monoclinic SrP$_3$ [C2/m]; r²SCAN+rVV10; formation energy -0.80 eV/atom
film of face-centered cubic Au(111) on orthorhombic AgCuS(001); r²SCAN+rVV10; d$_{min}$ (film–substrate) 2.44 Å; interface dipole (ID) 0.0296 eV
cubic Mg$_2$Ge(110)/half-Heusler YPtSb(110) heterojunction; r²SCAN+rVV10 with HSE06 band edges; VBO (Mg$_2$Ge relative to YPtSb) -0.689 eV; CBO (Mg$_2$Ge relative to YPtSb) -0.910 eV
Ga$_{0.5625}$Al$_{0.4375}$Sb/Al$_{0.1875}$In$_{0.8125}$Sb interface on a (110) In$_{0.3125}$Ga$_{0.6875}$Sb substrate; HSE06 + spin-orbit coupling; CBO (Al0.1875In0.8125Sb relative to Ga0.5625Al0.4375Sb) -0.0867 eV; VBO (Ga0.5625Al0.4375Sb relative to Al0.1875In0.8125Sb) -0.248 eV; calculated band gap of Ga0.5625Al0.4375Sb 0.840 eV; calculated band gap of Al0.1875In0.8125Sb 0.504 eV
film of fcc Cu(100) on rhombohedral LaAlO$_3$(01$\bar{1}$2); r²SCAN+rVV10; d$_{min}$ (film–substrate) 2.10 Å
tetragonal TiAlN$_2$(110) [rock salt (100)]/α-B$_6$O(10$\bar{1}$1) contact; r²SCAN+rVV10 with HSE06 band edges (remark: this method failed a lab check: a barrier's change between two metals on one substrate); electron Schottky barrier 1.86 eV; hole Schottky barrier 0.942 eV
cubic ZnS(110)/cubic Ca$_3$SnO(110) heterojunction; r²SCAN+rVV10 with HSE06 band edges; VBO (ZnS relative to Ca$_3$SnO) -2.34 eV; CBO (ZnS relative to Ca$_3$SnO) 0.820 eV
ML WSSe (Se side down)/Nb(110); r²SCAN+rVV10; work of adhesion W$_{adh}$ for rigid separation 1.37 J m-2; monolayer–substrate separation 2.46 Å; work function Φ of the contact 4.72 eV; shift of the vacuum level caused by the 2D overlayer 0.111 eV
Fd-3m MgSc2S4(110) on F-43m AlSb(110); r²SCAN+rVV10 with HSE06 band edges; VBO (MgSc$_2$S$_4$ relative to AlSb) -2.16 eV; CBO (MgSc$_2$S$_4$ relative to AlSb) -1.11 eV
rhombohedral Bi$_2$Se$_3$(0001)/trigonal CdAs$_2$O$_6$(10$\bar{1}$0) heterojunction; r²SCAN+rVV10 with HSE06 band edges; VBO (Bi$_2$Se$_3$ relative to CdAs$_2$O$_6$) 3.94 eV; CBO (Bi$_2$Se$_3$ relative to CdAs$_2$O$_6$) -0.0607 eV
film of orthorhombic YF$_3$(010) on orthorhombic KO(010), lattice match 3; r²SCAN+rVV10; work of interfacial separation 0.405 J m-2; d$_{min}$ (film–substrate) 2.09 Å; interface dipole (ID) 2.08 eV
film of M'-type GdTaO$_4$(001) on orthorhombic CaZrO$_3$(100); r²SCAN+rVV10; work of interfacial separation 1.96 J m-2; d$_{min}$ (film–substrate) 2.16 Å; interface dipole (ID) 0.876 eV